Task: estimate the r2SCAN on HSE06 geometries result for the point defect Ge_N in β-Si3N4 (P63/m) (charge +2, spin 1/2, on the N site with 3 Si at a mean 1.73 Å, about C1 symmetry, nucleus: N with 3 Si at 1.71 to 1.74 Å, 2.95 Å from the atom with the most spin) (remark: this charge is never the stable one).
Answer: quadrupole coupling eQVzz/h of ¹⁴N -1.65 MHz and net spin on the atom (in its Voronoi cell) 0.081 electrons